Simulation summary

* all-amorphous Al₂O₃-on-SiO₂ stack, interstitial H (charge +1; 0.4 Å into the amorphous Al2O3 from the interface; nearest its centre are H at 0.0 Å, O at 1.0 Å and O at 1.6 Å) in a stack: PBEsol on HSE06 geometries (remark: atoms' shifts narrowly missed their lab check; one small model of the interface) change in initial-state O 1s binding energy caused by the defect at one atom 2.6 Å from its centre 0.72 eV, change in initial-state Si 2p binding energy caused by the defect at one atom 2.7 Å from its centre 0.82 eV, initial-state O 1s core-electron binding energy shift (ΔCEBE) induced by the defect on one atom lying 3.1 Å from its centre, the lower in value of 2 classes at that radius 0.66 eV, initial-state ΔBE(O 1s) due to the defect (single atom, higher ΔBE of 2 site types 3.1 Å from defect center) 0.84 eV, change in initial-state Al 2p binding energy caused by the defect at one atom 3.1 Å from its centre 0.44 eV, initial-state O 1s core-electron binding energy shift (ΔCEBE) induced by the defect on one atom lying 3.2 Å from its centre, the lower in value of 2 classes at that radius 0.64 eV
* electron-impact fragmentation of WCl₄Br gas into the cation WCl₃Br⁺ and the atomic anion Cl⁻: ωB97M-V//ωB97X-D3(BJ) (remark: not checked against measurements) thermodynamic threshold (T = 0 K) 7.22 eV
* AlN in the wurtzite structure with 2.08% of its cations and 2.08% of its nitrogen atoms removed to form compensating vacancies, Al₄₇N₄₇ supercell, zero stress: r²SCAN+rVV10 mean Al charge state from Bader partitioning, positive for electron loss 2.50 e, mean N charge state from Bader partitioning, positive for electron loss -2.50 e
* isolated system of one neutral helium atom and one neutral yttrium atom, for the lowest-energy unrestricted determinant found: scalar-relativistic r²SCAN ⟨S^2⟩ at 3.5 Å separation 1.20
* Sb on Sn's site in free-standing monolayer SnSe (puckered): rev-vdW-DF2 (remark: a lower bound, as the guest's own compounds aren't counted; not checked against measurements) neutral-state formation energy at Sn-rich chemical potentials, with solid antimony as the Sb source 1.32 eV, neutral-state formation energy at Se-rich chemical potentials, with solid antimony as the Sb source 0.63 eV
* bare Ru(0001) surface, reaction Hf(NMe2)4 → Hf(NMe2)3* + NMe2* (Hf(NMe2)4 = tetrakis(dimethylamido)hafnium) at a full inhibitor layer of benzaldehyde (bound by benzaldehyde → C7H5O* + ½ H2; 2.5 per nm²), less one molecule per cell,, 1.57 nm² supercell, gas pressure 10 Pa: transition-state theory on r²SCAN+rVV10 (remark: not checked against measurements; the inhibitors move aside, over an unknown barrier; with estimated vibrations) log10 of the prefactor of the reaction from the adsorbed state in s⁻¹ at 250 °C 13.1, log10 of the rate constant from the adsorbed state in s⁻¹ at 250 °C -0.4
* amorphous indium gallium oxide with an atomic In:Ga ratio of 3:1, O atom (neighbours Ga at 1.88 Å (which has 4 O), Ga at 1.91 Å (4 O), In at 2.19 Å (5 O), In at 2.55 Å (6 O); 2.25 Å from the defect) at an O vacancy (charge +2; the missing O was bonded to 4 In and 1 Ga; nearest metals Ga at 2.2 Å, In at 2.2 Å, In at 2.4 Å, In at 2.5 Å and In at 2.6 Å): LAK on r²SCAN geometries (remark: such values missed their lab check; a learned potential made the glass; includes a lasting rearrangement of the glass) electric quadrupole coupling constant C_Q of the O-17 nucleus -2.23 MHz, asymmetry parameter η of the electric field gradient tensor 0.74
* hydrogen-passivated silicon (001) 2×1 surface having SB steps with rebonded edge atoms, reaction SiHSiH3(g) + H* → SiH2(SiH3)* (insertion in a surface bond) at a surface Si atom that is rebonded to a step, surface cell area 4.73 nm²: r²SCAN+rVV10 (remark: not checked against measurements; a structure isn't fully relaxed) reaction energy with the separated reactants as the zero of energy, to the product -3.04 eV
* initially clean a-InGaZnO₄ with substitutional S_O at an areal density of 6.0 nm⁻², surface unit cell of 1.16 nm²: r²SCAN+rVV10 (remark: a rebuilt layer, which a real surface needn't reach; from a provisional projection; one patch of a glass that a learned potential made) mean S-In ICOHP (added S bonded to 1 Ga and 2 In) -3.38 eV, mean S-In bond order ICOBI (added S bonded to 1 Ga and 2 In) 0.54, mean S-Ga ICOHP (added S bonded to 1 Ga and 2 In) -5.78 eV, mean S-Ga bond order ICOBI (added S bonded to 1 Ga and 2 In) 0.82
* hydroxylated monoclinic ZrO2(-111), with 4.5 bridging OH per nm², carrying the product of O-H* + MoO2Cl2 → O-MoO2Cl* + HCl, reaction MoO2Cl* + H2 → MoHOCl(OH)*, 1.33 nm² cell, gas at 10 Pa: transition-state theory on optB88-vdW//r²SCAN+rVV10 (remark: not checked against measurements; the precursor's own reaction is doubtful; the product can fall back, so it assumes a further step that takes 1 s; with estimated vibrations) common logarithm of the net per-site reaction rate in s⁻¹ at 150 °C, competition from other reactions ignored -18.8, common logarithm of the net per-site reaction rate in s⁻¹ at 250 °C, competition from other reactions ignored -17.4, common logarithm of the net per-site reaction rate in s⁻¹ at 350 °C, competition from other reactions ignored -16.5, common logarithm of the net per-site reaction rate in s⁻¹ at 450 °C, competition from other reactions ignored -15.8
* the aqueous conversion of [B(C3H3O4)(OH)2(H2O)] (tetrahedral, singlet, ligand bound by 1 carboxyl O, protonated at carboxyl O) to [B(C3H2O4)(OH)] (trigonal planar, singlet, ligand bound by 2 carboxyl O), balanced by liquid water; ligand, in any protonation state: malonate: LC-ωPBE-D3(BJ)/SMD//B3LYP-D4 with no outer waters (remark: not checked against measurements) standard Gibbs energy change (ΔG°, 25 °C) -11.8 kJ/mol
* amorphous SiO2 with 4.1 OH per nm², HfCl4 adsorbed on a full inhibitor layer of dichlorodimethylsilane (bound by SiMe2Cl2 + H* → SiC2H6Cl* + HCl; 2.8 per nm²), less one molecule per cell,, 1.45 nm² cell: transition-state theory on r²SCAN+rVV10 (remark: not checked against measurements; one patch of a glass that a learned potential made; the slab has a lower form; with estimated vibrations) molecular desorption activation energy from the local Arrhenius slope at 250 °C 0.90 eV, lg(A/s⁻¹) for desorption of the undissociated molecule, T = 250 °C 17.6, log10 of the rate coefficient for molecular desorption in s⁻¹ at 150 °C 6.8, log10 of the rate coefficient for molecular desorption in s⁻¹ at 250 °C 8.9, log10 of the rate coefficient for molecular desorption in s⁻¹ at 350 °C 10.3
* boron nitride (#216), point defect Asᵢ, in the q = +3 charge state: PBEsol (partly with r²SCAN force constants) + T-matrix (remark: not checked against measurements; the defect's scattering is probably a little low; a weak resonance can come from the cell's size) resonant frequency of phonon–defect scattering 7.7 THz
* MoO(NH)Cl₃* → MoO(HCl)NCl₂* on the Mo/N-terminated β-Mo₂N(001) surface: rev-vdW-DF2 (remark: this method missed its lab check; no saddle was found on the path; the top lies below the separated reactants or products) top of the proposed energy profile, referenced to the adsorbed reactant 1.25 eV
* isolated system of one neutral copper atom and one neutral iridium atom, lowest-energy state found, zero impact parameter, as a function of c.m. collision energy: scalar-relativistic r²SCAN (remark: not checked against measurements; lacks spin-orbit coupling, which matters here) apsis of the collision at 1 eV 1.774 Å, apsis of the collision at 3 eV 1.697 Å, apsis of the collision at 10 eV 1.539 Å, apsis of the collision at 30 eV 1.333 Å, apsis of the collision at 100 eV 1.089 Å
* amorphous indium gallium oxide with an atomic In:Ga ratio of 2:1, In atom (bonded to 6 O; 2.64 Å from the defect) at interstitial H (charge -1; as a hydroxyl; nearest metals Ga at 2.3 Å, In at 2.6 Å, Ga at 2.7 Å, In at 3.0 Å and Ga at 3.5 Å): r2SCAN (remark: not checked against measurements; a learned potential made the glass; it may ionize in a larger cell; metals trap two of the electrons, and in HSE06 such forms are almost never as stable as charge +1; includes a lasting rearrangement of the glass; without the cell's charged background, about 0.2 eV higher per unit of positive charge; with the core hole its sign may differ) initial-state contribution to the In 1s binding energy shift from the average over In atoms in the defect-free film 0.49 eV, ΔEB(In 1s, initial state) with respect to the same site in the defect-free cell 0.19 eV